crystal & symmetry & case & method & remark & net spin on the atom (in its Voronoi cell) [electrons] & net s spin on the atom (in its PAW sphere) [electrons] & net p spin on the atom (in its PAW sphere) [electrons] & net d spin on the atom (in its PAW sphere) [electrons] \\
\hline
diamond cubic Si & #227 & substitutional Sb paired with a Si vacancy, charge -2, spin 1/2, about D3d symmetry, nucleus: Si with 4 Si at 2.34 to 2.37 Å, 2.34 Å from the atom with the most spin, mean of 12 alike & DFT-HSE06 & probably depends on the cell's size; sensitive to the k-mesh & 0.003 & -0.001 & -0.001 & 0.001 \\